DFT results

Q: What does RPBE on r2SCAN geometries give for a substitutional Ti impurity at the Pt site in PtAl<sub>2</sub> (Fm-3m, no. 225) (remark: not checked against measurements)?
A: The dissolution energy of Ti with elemental bulk Ti and Pt as reference states is 4.21 eV.